DFT results

With DFT (PBE), we obtain for LaFeO3 [Pm-3m] (remark: doubtful: it includes the strain energy of another functional's geometry) an energy relative to the R-3c phase of 28.90 meV atom⁻¹.
With MACE-MPA-0 (machine-learned potential), we obtain for tetragonal Ca2InTaO6 [P4/mmm, No. 123] a volume of 13.8 Å³ per atom.
Calculations on tetragonal ordered Ta0.5Nb0.5N [I41/amd, No. 141] with DFT-LDA yield a DOS near E_F (about ±0.2 eV) of 0.424 states/eV per atom.
With DFT-LDA, we obtain for tetragonal Fe2CoNi2 [I4mm, No. 107] a magnetic moment per atom of 1.45 μB/atom.
Calculations on InGaTe2 [I4/mcm] (+3.6% biaxial strain in the (001) plane, other dimensions held) with r2SCAN meta-GGA yield a ΔE vs. the undeformed cell of 11.38 meV atom⁻¹ and an average of the two in-plane principal stresses (tension taken as positive) of 1.574 GPa.
Calculations on hexagonal VSe (vanadium monoselenide) [P63/mmc, No. 194] with DFT (PBE) (remark: not the ground state) yield a ρ of 6.067 g cm⁻³, a mean nearest-neighbour distance of 2.612 Å, a unit-cell parameter a of 3.757 Å, a lattice parameter c of 5.817 Å and an average distance from the Se site to its 6 nearest neighbors of 2.612 Å. Measurements on it find a = 3.58, c = 5.98 Å (NiAs type, composition may deviate from nominal).
Calculations on orthorhombic Ga2B2N3P [Pmm2, No. 25] (at 4 GPa) with PBE+D3(BJ) yield a d_max from Ga to its first coordination shell of 1.966 Å and a relative volume change of -4.907 %.
Calculations on hexagonal AuCdSn2 [P-6m2, No. 187] (P-6m2 order with 50% unlike pairs) with DFT (PBE) yield a volume of 25.9 Å³ per atom.
Calculations on cubic aluminum phosphide with DFT (PBEsol) yield a total (electronic + ionic) dielectric constant of 10.4. When it is measured, the static permittivity is 9.8 (zincblende, 298 K).
With DFT (PBEsol), we obtain for trigonal CoAuCu [P3m1, No. 156] (at 2.5 GPa) a magnetic moment per atom of 0.00 μB/atom.
With PET-OMat-S (machine-learned potential), we obtain for fluorite-type CoSi2 [Fm-3m] a Hill shear modulus of 79.46 GPa, a Young's modulus (Voigt–Reuss–Hill average) of 207.5 GPa, a second-order elastic constant C11 of 253.7 GPa, a second-order elastic constant C12 of 140.0 GPa and a second-order elastic constant C44 of 99.45 GPa. In the lab, it shows a Young's modulus of 160 GPa, a C11 of 225 GPa (single crystal, 298 K, ultrasonic), a C12 of 138 GPa (single crystal, 298 K, ultrasonic) and a C44 of 84 GPa (single crystal, 298 K, ultrasonic).
Calculations on tetragonal SrCa2F6 [I4/mmm, No. 139] (-2% biaxial strain in the (001) plane) with r2SCAN+D3(BJ) yield a lowest Γ-point phonon frequency excluding acoustic modes (imaginary reported as negative) of 111.3 cm^-1, a mean clamped-ion dielectric constant of 2.210, a n_avg (long-wavelength limit, mean over directions) of 1.487 and a refractive index difference n_e − n_o of 0.013.